Computed values

Calculations on an added Ag atom in a-SiCN:H (H content 21 at.%) (charge -1, mean over cells' lowest sites) with DFT-r2SCAN (remark: this method missed its lab check; the glass is a bond-switching model; the guest binds to a flaw of the glass in some cells) yield a dNN of Ag of 1.95 Å.
With DFT-r2SCAN, we obtain for interstitial Ag at the 90° Shockley partial in Si in Fd-3m (Burgers vector 1/6⟨112⟩, line along ⟨110⟩, glide plane (111), core structure: glide set, with the single-period reconstruction, one defect per 15.4 Å of line) a shortest interatomic distance from Ag in the bulk crystal (charge state +1) of 2.50 Å and a Löwdin charge of Ag in the bulk, charge state +1 of 0.88 e.